DFT results

- La2TmMg (space group P4/mmm): DFT (PBE) ΔHf -0.01 eV atom⁻¹
- Li7TmPt2 (space group R-3m): r2SCAN meta-GGA ΔHf -0.44 eV atom⁻¹